crystal  symmetry  system  method  remark  result
clean (110) facet of Mo  -  bis(tert-butylimido)bis(dimethylamido)molybdenum adsorbed on a full inhibitor layer of 3-hexyne (bound by hexyne → C6H9* + ½ H2; 3.3 per nm²), cell footprint 1.54 nm²  transition-state theory on r²SCAN+rVV10  not checked against measurements; with estimated vibrations  decadic logarithm of the molecular desorption rate constant in s⁻¹ at 150 °C 11.5
GeAsSe  Pnna  interstitial Cu  HSE06  a lower state may be missing; a further charge may be stable; this method missed its lab check  upper limit of the stable charge-state range 1 e; lowest stable charge state -1 e
AlCTi2  No. 194  one B atom captured by the C monovacancy  r2SCAN  not checked against measurements  log₁₀(N_vac/N_host) for a trapped B fraction of 0.5 at T = 100 °C -27.1; log₁₀(N_vac/N_host) for a trapped B fraction of 0.5 at T = 400 °C -14.9; log₁₀(N_vac/N_host) for a trapped B fraction of 0.5 at T = 800 °C -9.3
Si(100)-(2×1), with one H on each dimer atom versus amorphous SiO2 with 4.1 OH per nm²  -  initial uptake of tricarbonyl(trimethylenemethane)ruthenium after the inhibitor butylphosphonic acid (100 Pa; a layer with a one-molecule gap in each cell wherever it stays), precursor at 10 Pa  transition-state theory on HSE06-D3(BJ)//r²SCAN+rVV10 (no better than guessing on published processes)  r2SCAN+rVV10 missed its lab check on sticking probabilities; first steps on ideal surfaces, not a film's selectivity; one patch of a glass that a learned potential made; the reference surface relaxed to a lower form; the slab has a lower form; this approach missed its lab check on selectivity; uptake on H-terminated Si is rough; uptake on SiO2 may be too high  decadic logarithm of the rate of uptake on H-terminated Si normalised to that on SiO2 (150 °C) 1.8; decadic logarithm of the rate of uptake on H-terminated Si normalised to that on SiO2 (250 °C) 2.0; decadic logarithm of the rate of uptake on H-terminated Si normalised to that on SiO2 (350 °C) 2.0
dehydrated amorphous SiO2 with 1.4 free OH groups per nm² and strained, exposed Si atoms  -  Si2H6 adsorbed, cell footprint 1.45 nm²  r²SCAN+rVV10  a lower, reacted state exists; one patch of a glass that a learned potential made; the slab has a lower form  Δμz of the cell on adsorption, with z along the outward normal and positive meaning positive end outward 0.07 e Å; zero-point energy (ZPE) contribution to the adsorption energy 0.04 eV; harmonic entropy change of adsorption, ΔS_ads(250 °C, 1 bar) -141 J/(mol K)
surface reaction H2O* + Cl* → HCl* + OH* on the Si-terminated (111) surface of C54 TiSi2  -  -  optB88-vdW//rev-vdW-DF2  not checked against measurements  reaction energy with each species adsorbed separately 0.25 eV
isolated slab of 6 cation layers cleaved from bulk rutile TiO2 (P42/mnm) along the (100) plane  -  after in-plane lattice relaxation, areas referred to the as-cut slab, bare surfaces  r²SCAN+rVV10  this method missed its lab check  deviation of the cation interplanar spacing d_1,2 from its bulk value (planes indexed from the surface, averaged over the two film surfaces) -3.4 %; deviation of the cation interplanar spacing d_2,3 from its bulk value (planes indexed from the surface, averaged over the two film surfaces) 1.1 %; deviation of the cation interplanar spacing d_3,4 from its bulk value (planes indexed from the surface, averaged over the two film surfaces) -2.3 %
sigma-5 (310)[001] symmetric tilt grain boundary in fcc Cu with Ag impurity  -  on a Cu site at a distance of 1.6 Å from the grain boundary plane, 1 solute atom per 0.81 nm² of boundary  r2SCAN  this method missed its lab check  E_seg relative to a substitutional site in bulk Cu (negative if bound) -0.23 eV
one Sb atom on free-standing pristine monolayer GaS  -  where it lands  r²SCAN+rVV10  -  Bader charge of Sb 0.04 e; μ_Sb (Hirshfeld) 2.79 Bohr magnetons; net spin magnetization 3 Bohr magnetons; shortest Sb-S distance 3.82 Å
polar orthorhombic ZrO2 (space group Pca2_1) with 12.5% of the cations replaced by Al and 6.25% of the anions replaced by F  -  fully relaxed, one Zr28Al4O60F4 SQS, lowest unconstrained polarization switching pathway found for 32 f.u.  PBEsol  not checked against measurements; the polar phase is strongly distorted; a more distorted form of the stress-free polar phase is lower  switching barrier Eb 29.2 meV per formula unit
Si-Si bond cleavage in SiH(SiH3)2-SiH3 (a cluster model of silicon) by HF in aqueous solution  -  adduct-free direct pathway, 1 M etchant, 3 added explicit waters  ωB97M-V/SMD//B3LYP-D4  this method missed its lab check  G_rel of the reactant complex (RC) at 25 °C, with the infinitely separated reactants set to zero 31.8 kJ/mol; activation free energy with respect to the isolated reactants at 25 °C (Si–Si scission with Si–F formation and 3 H transfers) 119.2 kJ/mol; free energy of the product complex with respect to the isolated reactants at 25 °C -40.8 kJ/mol
SiH(NMe2)3 adsorbed on bare Ru(0001)  -  coverage 0.99 × 10¹⁴ cm⁻², molecular state  r²SCAN+rVV10  at best metastable, as a reacted form is lower in r2SCAN+rVV10  Bader net charge on the adsorbed molecule or its fragments 0.00 e; adsorption-induced work function change -2.00 eV
wurtzite AlN  P63mc  Li on Al's site, neutral, 2 unpaired electrons, 1e20 defects/cm³, 300 K, relaxation-time approximation  PBEsol (partly with r²SCAN force constants) + T-matrix and Boltzmann transport  the same calculation in r2SCAN missed its lab check; leaves out scattering by the defect's spin or reorientation; the change in the bonds probably reaches beyond the atoms calculated; rough, as its electronic state depends on the k-points; sensitive to a small gap between the defect's levels  cut-off frequency below which phonon modes account for 50% of the lattice heat conduction 3.2 THz; mean free path below which phonons carry 50% of the heat 340 nm
otherwise H-passivated (110) surface of Ge  -  band of the bend of GeH bonded to three Ge (4 modes per cell) at the reacting site before the step Si2H6(g) → Si2H5* + H* (at two bonded surface atoms (bare Ge and bare Ge)), cell covering 1.4 square nanometres  rev-vdW-DF2  not checked against measurements  per-cell infrared absorption intensity for light polarized normal to the surface 3.4 km/mol
InP  -  Zn_{i}, chemical potentials referenced to the elemental phases  rev-vdW-DF2 with HSE06 band edges  a lower state may be missing; not checked against measurements  defect formation enthalpy with the Fermi energy at midgap 1.39 eV; favored charge state for the Fermi level at the gap center 2 e
amorphous indium-zinc oxide (1:1 In:Zn)  -  O atom (bonded to 3 In and 1 Zn; 3.87 Å from the defect) at interstitial H (charge -1; as a hydroxyl; nearest metals In at 2.6 Å, In at 2.6 Å, Zn at 2.7 Å, In at 2.7 Å and Zn at 2.7 Å)  r2SCAN  such values missed their lab check; a learned potential made the glass; the structure isn't a minimum in HSE06; it may ionize in a larger cell; metals trap two of the electrons, and in HSE06 such forms are almost never as stable as charge +1; includes a lasting rearrangement of the glass  oxygen-17 quadrupolar coupling C_Q 1.46 MHz; ηQ 0.81